Calculated properties

| crystal | case | method | remark | result |
|---|---|---|---|---|
| amorphous SiO2 surface with an OH density of 4.1 nm⁻² | etch step (*O)3Si(OH) + HF(g) + HF(g) → (*O)3SiF + HF(g) + H2O(g) (HF replacing OH, with a second HF as the proton's relay), reactant-state bonds at one Si centre: r(Si–O) = 1.59/1.61/1.64/1.65 Å, cell area = 1.45 nm² | r²SCAN+rVV10 | one patch of a glass that a learned potential made; one site of one small amorphous model; the surface is metastable, as it has a lower form | new silicon–fluorine bond length in the product 1.57 Å |
| orthorhombic Pca2_1 ZrO2 with La and Ce on 12.5% and 6.25% of the cation sites and compensating V_O on 3.12% of the O sites | fully relaxed, single Zr26La4Ce2O62 SQS | HSE06 | not checked against measurements; the polar phase is strongly distorted | computed bandgap (counting any defect levels) 3.6 eV |